First-principles data

La$_{2}$RuTiO$_{6}$ (No. 225), at 10 GPa by LDA => a 7.655 angstrom, ρ 7.741 g/cm3, mean nearest-neighbour distance 2.052 angstrom, shortest bond length from Ti to its first coordination sphere 1.880 angstrom, maximum distance from Ti to its first-shell neighbors 1.880 angstrom, volume strain ε$_{V}$ -3.919 %